Computed values

According to r2SCAN+SOC, monoclinic Zr6N5 (110) in #12 (4.6 Å thick film) has a work function of 3.42 eV.
According to DFT (r2SCAN), tetragonal Ca4Al2N (110) in #141 (6.8 Å thick film) has a work function of 2.66 eV.
According to DFT (LDA), the (11-20) surface of TaNiSi in R-3m (7.7 Å film) has a work function of 4.64 eV.
At the DFT (r2SCAN) level, the (010) surface of TiSi in Cmcm (14.0 Å film) shows a work function of 3.48 eV.